Computed values

At the r2SCAN+rVV10 level, MoCl5 adsorbed on a full inhibitor layer of pentanenitrile (bound by BuCN → C5H8N* + ½ H2; 2.8 per nm²) on clean (100) surface of TiN (1.78 nm² supercell) shows a minimum Mo(molecule)–N(inhibitor) distance of 2.22 angstrom, a d_min(Cl_molecule–Ti_surface) of 2.45 angstrom, a vertical distance of the precursor's Mo above the undisturbed layer's highest heavy atom of -1.3 angstrom and a Bader net charge of the adsorbate of -1.21 e.
According to r2SCAN+rVV10, MoCl5 adsorbed on a full inhibitor layer of aniline (bound by aniline → C6H6N* + ½ H2; 3.0 per nm²), less one molecule per cell, on Rh(111) (clean surface) (0.99 nm² supercell) (remark: r2SCAN+rVV10's magnetism here may be an artefact) has a minimum Mo(molecule)–N(inhibitor) distance of 2.26 angstrom, a d_min(Cl_molecule–Rh_surface) of 2.37 angstrom, a vertical distance of the precursor's Mo above the undisturbed layer's highest heavy atom of 1.5 angstrom and a Bader net charge of the adsorbate of -0.88 e.